{"compound": "Al7P5Sb2", "space_group": "R3m, rhombohedral", "method": "LDA", "remark": "doubtful: it includes the strain energy of another functional's geometry", "ΔEf [eV/atom]": -0.44}
{"compound": "RbPN2", "space_group": "Fd-3m, cubic", "method": "GAM", "ΔEf [eV/atom]": -0.31}
{"compound": "KBSiS4", "space_group": "I-4, tetragonal", "method": "PBEsol", "ΔEf [eV/atom]": -0.70}
{"compound": "Pd2AgAl", "space_group": "P4/mmm, tetragonal", "method": "HSE06", "ΔEf [eV/atom]": -0.75}
{"compound": "Cu3AsSe2S2", "space_group": "Cmm2, orthorhombic", "method": "PET-OMat-S (machine-learned potential)", "ΔEf [eV/atom]": -0.17}
{"compound": "Zr3NbGa2N2", "space_group": "P3m1, trigonal", "method": "RPA@r²SCAN", "ΔEf [eV/atom]": -1.09}
{"compound": "YAgS2", "space_group": "P3m1", "method": "r2SCAN", "ΔEf [eV/atom]": -1.57}
{"compound": "Fr2AgBiBr6", "space_group": "Fm-3m", "method": "r²SCAN+D3(BJ)-ATM", "ΔEf [eV/atom]": -1.46}
{"compound": "Sr4As2N", "space_group": "I4/mmm", "method": "optB88-vdW", "remark": "doubtful: it includes the strain energy of another functional's geometry", "ΔEf [eV/atom]": -1.07}
{"compound": "YNi2GeSb", "space_group": "I4mm, tetragonal", "method": "LDA", "ΔEf [eV/atom]": -0.70}
{"compound": "Ca2AuO2Br", "space_group": "R-3m, rhombohedral", "method": "BEEF-vdW", "ΔEf [eV/atom]": -2.19}
{"compound": "Al5Bi3Se3", "space_group": "Pmm2, orthorhombic", "method": "r2SCAN", "ΔEf [eV/atom]": -0.40}